[r²SCAN] a-InGaO (In:Ga = 1:5), O atom (neighbours Ga at 1.90 Å (which has 4 O), Ga at 1.93 Å (4 O), Ga at 1.97 Å (4 O); 1.5 Å from the defect) at an O vacancy (charge +2; the missing O was bonded to 3 Ga; nearest metals Ga at 1.4 Å, Ga at 2.2 Å, Ga at 2.4 Å, Ga at 3.4 Å and Ga at 3.5 Å) (remark: not checked against measurements; a learned potential made the glass; the structure isn't a minimum in HSE06; includes a lasting rearrangement of the glass; without the cell's charged background, about 0.2 eV higher per unit of positive charge; with the core hole its sign may differ): ΔE_B(O 1s, initial state) with respect to the pristine-film O average = 0.88 eV, ΔE_B(O 1s, initial state) with respect to the same site in the defect-free cell = 1.53 eV
[r²SCAN-D4//ωB97X-D3(BJ)] gas-phase ligand exchange ScCp2Cl + SiH3N(CH3)2 → Sc(N(CH3)2)Cp2 + SiH3Cl (remark: not checked against measurements): reaction enthalpy ΔH_r (298 K) = 85.0 kJ mol⁻¹